{"formula": "ordered In0.25Ga0.5Al0.25As", "sg": "P3m1, No. 156", "xc": "DFT-PBEsol", "calculated Eg (direct) [eV]": 0.213}
{"formula": "LiAgIn2S4", "sg": "I-4, No. 82", "xc": "DFT-PBEsol", "calculated Eg (direct) [eV]": 1.222}
{"formula": "AgCuHgGeSe4", "sg": "I-4, No. 82", "xc": "HISS", "calculated Eg (direct) [eV]": 0.939, "directionally averaged hole effective mass (harmonic mean) [mₑ]": 0.233}
{"formula": "scandium(III) selenide", "sg": "C2/c, No. 15", "case": "at the lattice parameters of Sc2S3", "xc": "DFT-HSE06", "calculated Eg (direct) [eV]": 1.218, "measured": "unstrained Sc2Se3 (Fddd): band gap = 2.13 eV"}
{"formula": "indium sesquioxide", "sg": "R-3, No. 148", "case": "+0.75% shear deformation between [11-20] and [1-100]", "xc": "GW (G0W0 from HSE06)", "calculated Eg (direct) [eV]": 3.046, "measured": "unstrained In2O3 (Ia-3): band gap = 2.6 eV"}
{"formula": "Ba2MgB2O6", "sg": "C2/m", "case": "on the lattice of Sr2MgB2O6", "xc": "DD-r2SCANH", "calculated Eg (direct) [eV]": 8.801}
{"formula": "YAl3O6", "sg": "R3", "case": "+1.5% uniaxial strain along [0001]", "xc": "DFT-PBEsol", "calculated Eg (direct) [eV]": 5.108}
{"formula": "Cs2SnCl3I", "sg": "I4mm, No. 107", "xc": "HISS+SOC", "calculated Eg (direct) [eV]": 2.158}